DFT results

MgNi2Al in Fm-3m, (110) surface, 8.3 Å film by DFT-LDA (remark: doubtful: it includes the strain energy of another functional's geometry) → E_surf 1.85 J/m^2